Computed values

HZO (HfZrO$_{4}$) (No. 12), C2/m chemical order, 75% hetero-pairs
functional: WC
calculated band-gap energy: 4.05 eV